Calculated properties

## HCl on the clean rutile TiO$_{2}$(110) surface, coverage 0.87 per nm², reacted: split into Cl (on Ti) and H (on O), 1 Cl-H bond opened
ωB97M-V//r2SCAN+rVV10 results
remark: not checked against measurements; depends on the slab's thickness
reactive adsorption energy relative to the gas-phase molecule (negative = exothermic): -1.55 eV

## EtSH adsorbed on bare wurtzite ZnO(10-10), coverage 0.75 per nm², reacted: split into C2H5S (on Zn) and H (on O), 1 S-H bond opened
rev-vdW-DF2//r2SCAN+rVV10 results
remark: not checked against measurements; other products may be lower
reactive adsorption energy relative to the gas-phase molecule (negative = exothermic): -1.54 eV

## SiMe3Cl adsorbed on fluorinated bixbyite In2O3(111), with 3.4 bridging F per nm², coverage 0.56 per nm², reacted: split into SiC3H9F (with F from the surface, unbound) and Cl (on In), 1 Si-Cl bond opened
ωB97M-V//r2SCAN+rVV10 results
remark: not checked against measurements; other products may be lower
reactive adsorption energy relative to the gas-phase molecule (negative = exothermic): -2.03 eV

## N2O adsorbed on 4H-SiC(0001), with one H on each top Si atom, coverage 1.02 per nm², reacted: split into N2 (unbound) and OH (with H from the surface, on Si), 1 N-O bond opened
ωB97M-V//r2SCAN+rVV10 results
remark: not checked against measurements; other products may be lower
reactive adsorption energy relative to the gas-phase molecule (negative = exothermic): -4.63 eV

## SiMeCl3 adsorbed on bare Mo(110), coverage 0.89 per nm², reacted: split into SiCH3 (on Mo) and 3 × Cl (on Mo), 3 Si-Cl bonds opened
r2SCAN+rVV10 results
remark: this method missed its lab check; other products may be lower
reactive adsorption energy relative to the gas-phase molecule (negative = exothermic): -5.76 eV

## SiMe3(NHSiMe3) adsorbed on bare Ru(0001), coverage 0.99 per nm², reacted: split into Si2C5H16N (on Ru) and CH3 (on Ru), 1 Si-C bond opened
r2SCAN+rVV10 results
remark: this method missed its lab check; other products may be lower
reactive adsorption energy relative to the gas-phase molecule (negative = exothermic): -1.92 eV

## HCl adsorbate on a bare β-Si$_{3}$N$_{4}$(10$\bar{1}$0) slab, coverage 0.76 per nm², reacted: split into Cl (on Si) and H (on N), 1 Cl-H bond opened
RPBE-D3//r2SCAN+rVV10 results
remark: not checked against measurements; other products may be lower
reactive adsorption energy relative to the gas-phase molecule (negative = exothermic): -3.91 eV

## N2O adsorbed on Si(100)-(2×1), with one OH and one H on each dimer, and every OH on the same side of the row, coverage 0.85 per nm², reacted: split into N2 (unbound) and O (on Si), 1 N-O bond opened
ωB97M-V//r2SCAN+rVV10 results
remark: not checked against measurements; other products may be lower
reactive adsorption energy relative to the gas-phase molecule (negative = exothermic): -5.61 eV